According to PBEsol ΔSCF on r2SCAN+rVV10 geometries, a surface Hf atom (bonded to 6 O, and to F of the adsorbate; 1.2 Å below the adsorbate-free surface's top heavy atom) beside intact adsorbed BF3 on hydroxylated m-HfO₂(001) slab with 7.6 bridge-bonded OH per nm² of surface (coverage 0.95 per nm²) (remark: its lab check passed, but had no case like this; its calibration, in a metal, may not carry over; less sure for a transition metal in a compound) has a Hf 4f7/2 binding energy (referenced to the vacuum level of the adsorbate-free surface, calibrated to one measured line) of 21.44 eV.